First-principles data

We ran r2SCAN on PPd3Pt5 (Cmcm) and found that its crystal density is 16.34 g/cm³, its energy above the convex hull of competing phases is 15 meV per atom, its cohesive energy is 5.11 eV/atom and its electronic density of states at the Fermi level N(E_F) is 0.84 per eV per atom.
When B2NbRe (Amm2) is calculated with time-dependent LDA, the main EELS peak energy (TDDFT) is 25.7 eV.
Experiment gives UO2(SO4) (phase not stated) a density of 5.24 g/cm³. When β-uranyl sulfate (P2_1/c) is calculated with r2SCAN, the crystal density is 4.89 g/cm³, the energy above the convex hull of competing phases is -82 meV per atom and the cohesive energy is 5.55 eV/atom.
We ran r2SCAN+rVV10, for the best-conducting or the mean polarisation on Lu2SbO2 (I4/mmm) and found that its first plasmon energy E_p (best-conducting or mean polarisation) is 2.37 eV.
When ILuO3Th (P4/nmm) is calculated with r2SCAN, the optical dielectric constant calculated with r2SCAN is 4.58.
When KCeNiAcO6 (F-43m) is calculated with HSE06, the calculated VBM–CBM gap is 2.83 eV.
When Te2S (C2) is calculated with r2SCAN, the cell volume per atom is 32.1 Å³ per atom.
We ran r2SCAN+rVV10 on NiPd2Te6 (P-31m) and found that its crystal density is 8.00 g/cm³, its energy above the convex hull of competing phases is 3 meV per atom, its cohesive energy is 3.51 eV/atom and its electronic density of states at the Fermi level N(E_F) is 0.45 per eV per atom.
When BiPbTe (P3m1) (compare: mixture) is calculated with PBEsol, the GGA-PBEsol atomic volume is 32.19 Å³ per atom and the E_form at the PBEsol level is 0.008 eV/atom.
We ran r2SCAN on As3Sr2Zn2 (C2/m) and found that its net spin moment is 0.00 μB/atom.
When Br2CsH (Pnma) is calculated with HSE06, the calculated VBM–CBM gap is 5.83 eV.
When MgCdSn2O6 (R3) is calculated with HSE06, the calculated VBM–CBM gap is 3.23 eV.
We ran r2SCAN+rVV10 on Au3Bi2Na3 (R-3m) and found that its cell volume per atom is 25.1 Å³ per atom.
We ran HSE06 on GeSO4 (Pnma) and found that its net spin moment is 0.00 μB/atom.
We ran r2SCAN on AgHg2I2Sb (I-42d) and found that its formation energy per atom is -0.22 eV/atom.
When AgAuH2S2 (Cmme) is calculated with r2SCAN+D4, the formation energy per atom is -0.08 eV/atom.